First-principles data

ωB97M-V/SMD//B3LYP-D4 with no outer waters predicts that the [Ir(OH)6]³⁻ anion in water (octahedral, singlet) has an intrinsic atomic orbital charge on Ir of 1.27 e, a mean intrinsic atomic orbital charge per hydroxide ligand of -0.71 e and an intrinsic atomic orbital charge on the most positive H of 0.349 e. ωB97M-V/SMD//B3LYP-D4 with no outer waters gives [Ir(NO3)(H2O)5]2+ in water (octahedral, singlet, ligand bound by 1 O; ligand, in any protonation state: nitrate) an intrinsic atomic orbital charge on Ir of 1.40 e, an intrinsic atomic orbital charge on the NO3 ligand of -0.66 e, a mean intrinsic atomic orbital charge per water ligand of 0.25 e and an intrinsic atomic orbital charge on the most positive H of 0.456 e. ωB97M-V/SMD//B3LYP-D4 with no outer waters predicts that the Ir(OH)5(H2O)²⁻ ion in water solution (octahedral, singlet) has an intrinsic atomic orbital charge on Ir of 1.28 e, a mean intrinsic atomic orbital charge per hydroxide ligand of -0.69 e, an intrinsic atomic orbital charge on the water ligand of 0.15 e and an intrinsic atomic orbital charge on the most positive H of 0.426 e.